Computed values

r²SCAN molecular dynamics gives one impact of a neutral 35 eV Ar atom on adsorbate-free TiN(100) (impact along the surface normal, target point offset 0.1 Å from the center of the largest top-layer opening, initial lateral distances 1.40 and 1.58 Å to top N atoms, substrate temperature 0 K, depths referenced to the highest host atom, positive inward) (remark: one trajectory, not a mean) a total kinetic energy of the slab atoms after 234.7 fs of 9.34 eV.
r²SCAN molecular dynamics gives one impact of a neutral 5 eV Cl atom on initially clean buckled-dimer Si(100)-p(2×2) with 13.5 F atoms added per nm² (normal incidence, aimed 0.1 Å from the highest Si atom, on a line passing 1.30 Å from F 0.8 Å above the top and 1.50 Å from F 0.6 Å above the top, slab at 0 K, depth measured below the host's highest atom, negative above it) (remark: one trajectory, not a mean) a total kinetic energy of the slab atoms after 1.3 fs of 0.00 eV, a total kinetic energy of the slab atoms after 13.2 fs of 0.01 eV, a total kinetic energy of the slab atoms after 25.1 fs of 0.13 eV, a total kinetic energy of the slab atoms after 42.4 fs of 2.54 eV, a total kinetic energy of the slab atoms after 44.7 fs of 2.89 eV and a total kinetic energy of the slab atoms after 74.3 fs of 2.03 eV.
r²SCAN molecular dynamics gives one impact of a neutral 25 eV Ar atom on α-quartz SiO2(0001) with 9.7 geminal silanols per nm², F-substituted at 9.7 OH sites per nm² (normal incidence, aimed 0.1 Å from the highest Si atom, on a line passing 0.91 Å from an F 1.3 Å above the top and 0.10 Å from an Si at the top, slab at 0 K, depths below the host's highest atom, negative above it) (remark: the total energy wasn't well conserved; one trajectory, not a mean) a total kinetic energy of the slab atoms after 1.2 fs of 0.00 eV, a total kinetic energy of the slab atoms after 7.1 fs of 0.00 eV, a total kinetic energy of the slab atoms after 13 fs of 0.05 eV, a total kinetic energy of the slab atoms after 20.4 fs of 3.02 eV, a total kinetic energy of the slab atoms after 29.8 fs of 11.34 eV and a total kinetic energy of the slab atoms after 44.2 fs of 11.70 eV.
r²SCAN molecular dynamics predicts that one impact of a neutral 25 eV Ar atom on GaN(0001) with three Cl for every four top Ga atoms (θin = 0°, aimed 0.1 Å from the topmost atom, here Cl, along a line 0.13 Å from Cl 2.1 Å above the top and 0.40 Å from Ga in the top level, surface at 0 K, depth below the host's top atom, negative if above) (remark: the total energy wasn't well conserved; one trajectory, not a mean) has a total kinetic energy of the slab atoms after 60.6 fs of 12.42 eV, a total kinetic energy of the slab atoms after 79.4 fs of 10.63 eV, a total kinetic energy of the slab atoms after 98.4 fs of 10.11 eV, a total kinetic energy of the slab atoms after 118 fs of 6.58 eV, a total kinetic energy of the slab atoms after 160.1 fs of 9.69 eV and a total kinetic energy of the slab atoms after 494.4 fs of 7.42 eV.
r²SCAN molecular dynamics gives one impact of a neutral 50 eV Ar atom on clean (100) surface of Si0.5Ge0.5 with a p(2×2) arrangement of buckled dimers (incident 75° off normal, on a line 1.37 Å from Ge 1.4 Å below the top and 1.78 Å from Si 0.9 Å below the top, slab at 0 K, depth measured down from the highest host atom, negative above it) (remark: one trajectory, not a mean) a total kinetic energy of the slab atoms after 25.9 fs of 0.00 eV, a total kinetic energy of the slab atoms after 30.1 fs of 0.00 eV, a total kinetic energy of the slab atoms after 72 fs of 0.02 eV, a total kinetic energy of the slab atoms after 99.5 fs of 0.98 eV, a total kinetic energy of the slab atoms after 111 fs of 1.64 eV and a total kinetic energy of the slab atoms after 158.6 fs of 1.21 eV.
r²SCAN molecular dynamics predicts that one impact of a neutral 25 eV He atom on pristine W(100) (incident at 90° to the surface plane, undeflected path 0.55 and 1.49 Å from W atoms at the top and 1.5 Å below it, respectively, target temperature 0 K, depth increasing inward from the highest host atom) (remark: one trajectory, not a mean) has a total kinetic energy of the slab atoms after 13.1 fs of 1.23 eV, a total kinetic energy of the slab atoms after 17.1 fs of 1.23 eV, a total kinetic energy of the slab atoms after 22.9 fs of 1.17 eV, a total kinetic energy of the slab atoms after 28.7 fs of 1.07 eV, a total kinetic energy of the slab atoms after 32.5 fs of 0.99 eV and a total kinetic energy of the slab atoms after 72.9 fs of 0.34 eV.